Crystal	Case	Functional	Remark	Result
the gas-phase dissociation GeH2(CF3)⁺ → GeH2 + CF3⁺	-	ωB97M-V//ωB97X-D3(BJ)	not checked against measurements	energy change on dissociation at 0 K 2.64 eV
N at the Cu(111)/TaN(0001) coincidence interface with Ta-terminated WC-type TaN	1 solute per 0.66 nm², 4:3 surface unit cell match, twist angle 30°, TaN strain -0.6% and -0.6%	r2SCAN	not checked against measurements; an idealized interface, with no sites tried inside the TaN	segregation energy at the most stable site, relative to an interstitial site in bulk Cu (negative = favorable segregation) -2.77 eV